Computed values

Task: estimate the TASK result for V_As near the Al2O3/As-terminated In0.5Ga0.5As(001) interface (6.8 Å into the In0.5Ga0.5As from interface 1, the upper As-terminated (001) face of In0.5Ga0.5As against Al2O3, at a site bonded to 2 Ga + 2 In) (remark: one site in one model; the same calculation in HSE06 missed its lab check).
Answer: (+1/-1) charge transition level above the VBM of In0.5Ga0.5As 0.66 eV